DFT results

| Crystal | System | Functional | Remark | Result |
|---|---|---|---|---|
| clean W(110) | tetrakis(dimethylamido)hafnium adsorbed on a full inhibitor layer of 2,2,6,6-tetramethyl-3,5-heptanedione (enol) (bound by Hthd → C11H19O2* + ½ H2; 1.3 per nm²), less one molecule per cell,, surface cell area 1.48 nm² | transition-state theory on optB88-vdW//r2SCAN+rVV10 | not checked against measurements; with estimated vibrations | Arrhenius activation energy of molecular desorption at 250 °C 2.86 eV; log10 of the first-order rate constant for molecular desorption in s⁻¹ at 150 °C -10.5; log10 of the first-order rate constant for molecular desorption in s⁻¹ at 250 °C -3.9; log10 of the first-order rate constant for molecular desorption in s⁻¹ at 350 °C 0.5 |
| methylated amorphous SiO2 (a model of SiOCH), with 2.8 Si-CH3 and 1.4 OH per nm² | TiBr4 adsorbed, 1.45 nm² cell | transition-state theory on r2SCAN+rVV10 | not checked against measurements; one patch of a glass that a learned potential made; the slab may have a lower form | Arrhenius activation energy of molecular desorption at 250 °C 0.46 eV; log10 of the prefactor of molecular desorption in s⁻¹ at 250 °C 17.5; log10 of the first-order rate constant for molecular desorption in s⁻¹ at 150 °C 11.9; log10 of the first-order rate constant for molecular desorption in s⁻¹ at 250 °C 13.0 |
| amorphous Si3N4 film surface with NH2 and NH site densities of 4.3 and 4.3 nm⁻², respectively | MoO2Br2 adsorbed on a full inhibitor layer of acetylacetone (enol) (bound by Hacac + NH2* → C5H7O2* + NH3; 3.4 per nm²), less one molecule per cell,, surface cell area 1.16 nm² | transition-state theory on rev-vdW-DF2//r2SCAN+rVV10 | not checked against measurements; one patch of a glass that a learned potential made; the slab has a lower form; with estimated vibrations | Arrhenius activation energy of molecular desorption at 400 °C 0.76 eV; log10 of the first-order rate constant for molecular desorption in s⁻¹ at 250 °C 9.9; log10 of the first-order rate constant for molecular desorption in s⁻¹ at 400 °C 11.5; log10 of the first-order rate constant for molecular desorption in s⁻¹ at 550 °C 12.6 |